{"compound": "rhombohedral Ga8PAs6Sb", "space_group": "R3m, #160", "method": "DFT-LDA", "remark": "doubtful: it includes the strain energy of another functional's geometry", "ΔE_f [eV per atom]": -0.30}
{"compound": "Ti2CuPtGa2", "space_group": "P-6m2", "method": "SevenNet-l3i5 (machine-learned potential)", "ΔE_f [eV per atom]": -0.59}